r2SCAN predicts that the (11-20) surface of La2 Sc3 (R-3m) (5.1 Å film) has a D(E) averaged from about 0.2 eV below to about 0.2 eV above EF of 1.679 states/eV per atom. HSE06 predicts that the (0001) surface of VPt3 (P63/mmc) (8.9 Å film) has a D(E) averaged from about 0.2 eV below to about 0.2 eV above EF of 0.512 states/eV per atom, a spin polarization ratio near the Fermi energy of 28.62 % and a highest spin magnetic moment among all atomic sites of 2.005 Bohr magnetons. LDA gives C2 S2 Ti3 Zr1 (P3m1) a D(E) averaged from about 0.2 eV below to about 0.2 eV above EF of 0.242 states/eV per atom. optB86b-vdW gives the (110) surface of Al3 Au4 (I4/mmm) (12.2 Å film) (remark: doubtful) a D(E) averaged from about 0.2 eV below to about 0.2 eV above EF of 0.313 states/eV per atom. SG4 predicts that the (100) surface of Ga1 Pd2 Sr2 (Fdd2) (7.6 Å film) has a D(E) averaged from about 0.2 eV below to about 0.2 eV above EF of 0.735 states/eV per atom. LDA predicts that the (100) surface of Ga1 Ir1 Sc1 (Pnma) (12.6 Å film) has a D(E) averaged from about 0.2 eV below to about 0.2 eV above EF of 0.640 states/eV per atom. HSE06 gives the (100) surface of Sr2Ca2Mg (I4/mmm) (8.3 Å film) a D(E) averaged from about 0.2 eV below to about 0.2 eV above EF of 1.117 states/eV per atom. r2SCAN gives the (101) surface of Cu1 Hf1 Ti1 (P4/mmm) (11.7 Å film) a D(E) averaged from about 0.2 eV below to about 0.2 eV above EF of 0.774 states/eV per atom. r2SCAN gives the (100) surface of Na1 Ni1 O2 (Pmmn) (8.4 Å film) a D(E) averaged from about 0.2 eV below to about 0.2 eV above EF of 0.287 states/eV per atom, a spin polarization ratio near the Fermi energy of -45.79 % and a highest spin magnetic moment among all atomic sites of 1.516 Bohr magnetons. HSE06 predicts that the (0001) surface of Ni2ZnAl2 (P-3m1) (4.9 Å film) (remark: doubtful) has a D(E) averaged from about 0.2 eV below to about 0.2 eV above EF of 0.384 states/eV per atom. r2SCAN predicts that Co2 Mo3 Ni1 Si3 (P3m1) has a D(E) averaged from about 0.2 eV below to about 0.2 eV above EF of 0.552 states/eV per atom. PBEsol gives Ca1 Cu4 Zn4 (I4/m) a D(E) averaged from about 0.2 eV below to about 0.2 eV above EF of 0.370 states/eV per atom.